* YSc<sub>3</sub>In<sub>2</sub>P<sub>2</sub>N<sub>4</sub> (C2/m): MACE-MPA-0 (machine-learned potential) (remark: doubtful: the cell and its end members may not have kept one structure) E<sub>mix</sub> (ref. YSc<sub>3</sub>In<sub>2</sub>N<sub>6</sub> and YSc<sub>3</sub>In<sub>2</sub>P<sub>6</sub>, both C2/m) 148.7 meV atom⁻¹
* YSc<sub>3</sub>In<sub>2</sub>P<sub>5</sub>N (C2/m): MACE-MPA-0 (machine-learned potential) (remark: doubtful: the cell and its end members may not have kept one structure) E<sub>mix</sub> (ref. YSc<sub>3</sub>In<sub>2</sub>N<sub>6</sub> and YSc<sub>3</sub>In<sub>2</sub>P<sub>6</sub>, both C2/m) 103.9 meV atom⁻¹